| Compound | Symmetry | System | Method | Result |
|---|---|---|---|---|
| Pd$_8$SnSb$_2$ | C2/m | (110) surface plane, 7.8 Å thick film | GGA-PBEsol | average DOS within approximately ±0.2 eV of the Fermi level 0.542 states/eV per atom |
| Sn$_3$Si$_2$ | Imma | - | AM05 | average DOS within approximately ±0.4 eV of the Fermi level 0.121 states/eV per atom |
| NaSrBi | - | (10-10) slab, slab thickness of about 7 Å, indexed in the ordered cell, Sr atoms nearest the surface replaced with Ba | GW (G0W0@r2SCAN) | calculated E$_g$ (direct) 1.039 eV |
| TaIrRhZn | I-4m2 | - | PET-OMat-S (machine-learned potential) | G$_{VRH}$ 86.17 GPa; VRH-averaged elastic modulus E 229.7 GPa; elastic modulus C$_{11}$ 298.2 GPa; elastic modulus C$_{12}$ 171.3 GPa; elastic modulus C$_{13}$ 205.3 GPa; elastic modulus C$_{33}$ 306.8 GPa |